Formula; Method; Remark; Result
reaction Mo((CH3)3CN)2Cl* → Mo((CH3)3CN)2* + Cl* on Mo(110); harmonic transition-state theory on RPBE//rev-vdW-DF2; the barrier may be too low, as DFT didn't follow the whole path; "log10(k_1/s⁻¹), forward step, T = 200 °C 6.2; log10(k_1/s⁻¹), forward step, T = 300 °C 7.3; log10(k_1/s⁻¹), forward step, T = 400 °C 8.0"
the reaction N2H4* → 2 NH2* on Ru(0001); harmonic transition-state theory on r2SCAN+rVV10//rev-vdW-DF2; the same calculation in rev-vdW-DF2 missed its lab check on barriers; "log10(k_1/s⁻¹), forward step, T = 200 °C 9.5; log10(k_1/s⁻¹), forward step, T = 300 °C 10.2; log10(k_1/s⁻¹), forward step, T = 400 °C 10.6; log10(k_rev/s⁻¹) at 300 °C, per site at unit coverages -6.0; log10 of the reaction probability per gas-surface collision at 300 °C 0.0"